First-principles data

At the optB88-vdW//rev-vdW-DF2 level, the ligand-elimination step MoF* + H* → Mo* + HF* on Mo(110) (remark: this method puts whole depositions too far uphill) shows a surface reaction energy ΔE, each adsorbate in its own cell of 1.87 eV.